NpRh2Si2 [I4/mmm] by DFT-r2SCAN → calculated band-gap energy 0.0 eV
Cd4N2Se [Cmcm] by PET-OMat-S (machine-learned potential) → formation energy from the elements 0.3 eV atom⁻¹
LiScBi2O6 [R3] by DFT-r2SCAN → formation energy from the elements -1.9 eV atom⁻¹
PF3 [Ama2] by SG4 (remark: doubtful) → directionally averaged hole effective mass (harmonic mean) 5.486 mₑ
MgPt5P [P4/mmm] by WC → density of states N(E) averaged over approximately E_F ± 0.2 eV 0.433 states/eV per atom
TiCu6Al [Pmm2] by r2SCAN-L → optical reflectance for 589 nm light 54.93 %, refractive index at 589 nm 3.594, extinction coefficient k at 589 nm 3.285, refractive index at 193 nm 1.151, extinction coefficient k at 193 nm 2.099
Ag2SbGaTe4 [Ama2] by DFT-HSE06 (remark: doubtful: it includes the strain energy of another functional's geometry) → relative energy vs. Fmm2 ordering 28.11 meV per atom
PuNi5 [P6/mmm], (0001) in-plane biaxial strain of +0.5% by DFT-r2SCAN → density of states N(E) averaged over approximately E_F ± 0.2 eV 1.047 states/eV per atom, spin polarization P close to the Fermi level -2.59 %, largest on-site spin moment 4.724 μ_B